Calculated properties

| Formula | Space group | System | Theory | Remark | Result |
|---|---|---|---|---|---|
| α-AlF3 | R-3c | B on F's site | hybrid DFT (HSE06) | this charge state isn't settled | nearest-neighbour B–F distance, charge state +4 1.38 angstrom; magnitude of the B displacement from its lattice site for defect charge +4 2.07 angstrom; nearest-neighbour B–F distance, charge state +2 1.35 angstrom; magnitude of the B displacement from its lattice site for defect charge +2 1.43 angstrom; nearest-neighbour B–F distance, charge state +1 1.37 angstrom; magnitude of the B displacement from its lattice site for defect charge +1 0.88 angstrom |
| P42/nmc ZrO₂ containing 6.25 cation% La, 3.12 cation% Si and compensating vacancies on 1.56% of O sites | - | σ = 0, single SQS configuration, Zr₂₉La₂SiO₆₃ | hybrid DFT (HSE06) | not checked against measurements | shortest cell edge in the pseudocubic setting 5.113 angstrom; middle pseudocubic lattice parameter 5.113 angstrom; longest pseudocubic lattice parameter 5.197 angstrom |
| wurtzite CoO(0001) with 5.7 bridging OH per nm² (a model of cobalt's native oxide) | - | reaction [C4H9S]* + MoCl5 → Cl* + [C4H9S]MoCl4 at a full inhibitor layer of butanethiol (bound by BuSH + OH* → C4H9S* + H2O; 5.7 per nm²), less one molecule per cell,, 1.40 nm² cell | r2SCAN+rVV10 | not checked against measurements; in the adsorbed product the ligand only bridges to the surface; other bonds change too | energy change of reaction from isolated reactants to adsorbed products -1.37 eV |
| Al₉Rh₂ | #14 | relaxed using the r2SCAN functional, a the shortest axis and c the longest | DFT-PBEsol | - | mean Fermi velocity v_F 6.02 ×10⁵ m/s |
| boron arsenide | #216 | intrinsic-type stacking fault on the (111) plane, p = 10×10²⁰ cm⁻³ | LDA on r2SCAN geometries | not checked against measurements | fault energy per unit area 24.5 mJ/m² |
| ScCp3 adsorbed on Al/Sc-terminated Al3Sc(111) | - | - | detailed balance with unit sticking on optB88-vdW//rev-vdW-DF2 | the same calculation in rev-vdW-DF2 missed its lab check on binding energies | desorption rate constant at 200 °C, log10(k/s⁻¹) 2.1; desorption rate constant at 300 °C, log10(k/s⁻¹) 4.8; desorption rate constant at 400 °C, log10(k/s⁻¹) 6.6 |
| primitive tetragonal B₄LuRh₄ | - | relaxed using the r2SCAN functional | LAK + Boltzmann transport with a constant mean free path | the same calculation in r2SCAN missed its lab check | ordinary Hall coefficient for B ∥ a and ω_cτ ≪ 1 at 295 K (R_H < 0 for electrons) -0.673 ×10⁻¹⁰ m³/C; ordinary part of the weak-field Hall coefficient at 295 K for H//c (R_H < 0 if electron-like) -2.66 ×10⁻¹⁰ m³/C; orientation-averaged normal Hall coefficient at 295 K (low field, negative for n-type conduction) -1.33 ×10⁻¹⁰ m³/C |
| gas-phase dissociative ionization e⁻ + GaEt → Ga⁺ + C2H5 + 2 e⁻ | - | - | B2GP-PLYP-D3(BJ)//ωB97X-D3(BJ) | not checked against measurements | 0 K thermochemical threshold energy 8.35 eV |